Compound	Symmetry	Case	Method	Remark	Maximum host-atom displacement Δr_max [angstrom]
Ca6LaTe8	I4/mmm, No. 139	neutral hydrogen interstitial (H_i), 30-atom cell	r²SCAN	-	0.138
In3Al5P6Sb2	Cm, No. 8	neutral copper interstitial (Cu_i), 48-atom cell	r²SCAN	-	2.203
WPt2Ni2	C2/m, No. 12	neutral hydrogen interstitial (H_i), 30-atom cell	r²SCAN	-	0.088
Ta2CSi	P63/mmc, No. 194	neutral tantalum self-interstitial (Ta_i), 32-atom cell	r²SCAN	-	1.912
Mg5P8	C2/m, No. 12	neutral magnesium antisite on the phosphorus site (Mg_P) (site 1 of 3), 26-atom cell	r²SCAN	-	0.379
HfNb2VN4	P3m1, No. 156	neutral nitrogen self-interstitial (N_i), 32-atom cell	r²SCAN	-	0.637
Ba2La2NiTe2O12	R-3, No. 148	neutral nickel self-interstitial (Ni_i), 38-atom cell	r²SCAN	-	0.335
WMoS2Se2	P-6m2	neutral O interstitial, 36-atom cell	HSE06+D3	doubtful: the cells may differ in a second way, such as a distortion that only some of them made, so their differences needn't come from the stated change	1.703
CuIn2Bi2	C2/c, No. 15	neutral indium self-interstitial (In_i), 30-atom cell	r²SCAN	-	2.259
In2GaAlAs4	I-42m, No. 121	neutral indium self-interstitial (In_i), 40-atom cell	r²SCAN	-	2.434
CdZnSeTe	I212121, No. 24	neutral tellurium self-interstitial (Te_i), 32-atom cell	HSE	-	1.544
NaIrPb2O6	R3, No. 146	neutral hydrogen interstitial (H_i), 40-atom cell	r²SCAN	-	0.242
RbNaPtF6	P312, No. 149	neutral hydrogen interstitial (H_i), 27-atom cell	r²SCAN	-	1.181
LuCo3B2	P6/mmm, No. 191	neutral hydrogen interstitial (H_i), 36-atom cell	r²SCAN	-	0.486
ZrTi4NbN6	P3m1, No. 156	neutral oxygen interstitial (O_i), 48-atom cell	r²SCAN	-	0.261
Ba2Pt6GaAs	R-3m, No. 166	neutral barium self-interstitial (Ba_i), 30-atom cell	r²SCAN	-	1.526
Mo12PtSi3	Pmmm, No. 47	neutral carbon interstitial (C_i), 32-atom cell	r²SCAN	-	0.379
Si3C	R3, No. 146	neutral silicon antisite on the carbon site (Si_C) (site 3 of 3), 48-atom cell	r²SCAN	-	0.315
Sc2ZrPd3	P4/mmm, No. 123	neutral boron interstitial (B_i), 24-atom cell	r²SCAN	-	0.314
Sn2SiGe2	P1, No. 1	neutral tin self-interstitial (Sn_i), 30-atom cell	GGA-PBEsol	-	1.850
BaOsBiO6	P312	neutral Cu interstitial, 27-atom cell	r²SCAN	-	0.162
Cs2NbBr2I4	I4/mmm, No. 139	neutral bromine self-interstitial (Br_i), 36-atom cell	r²SCAN	-	1.491
Ba4Ca5	I4/mmm, No. 139	neutral calcium self-interstitial (Ca_i), 27-atom cell	r²SCAN	-	1.630
rock-salt lead polonide	-	neutral hydrogen interstitial (H_i), 32-atom cell	r²SCAN	-	0.415
Zn6S3Se2Te	P3m1	neutral O interstitial, 36-atom cell	HSE	-	1.283
NaNpCO5	Pmn21	neutral O vacancy (site 3 of 4), 32-atom cell	GGA-PBEsol	-	0.293
La3RhPt2In3	P31m, No. 157	neutral indium self-interstitial (In_i), 27-atom cell	r²SCAN	doubtful: a label or description may not fit the structure that was computed	2.556
germanium disulfide-II	-	neutral germanium self-interstitial (Ge_i), 30-atom cell	GGA-PBEsol	-	1.792
CoCrFeO4	Imma	neutral H interstitial, 28-atom cell	r²SCAN	not the ground state	0.953
Mg7In2	P-31m, No. 162	neutral hydrogen interstitial (H_i), 27-atom cell	r²SCAN	-	0.080
CaZn4Si3	P4/mmm	neutral Si interstitial, 32-atom cell	r²SCAN	-	0.332
TiPtSi	Pnma	neutral Li interstitial, 24-atom cell	r²SCAN	-	0.287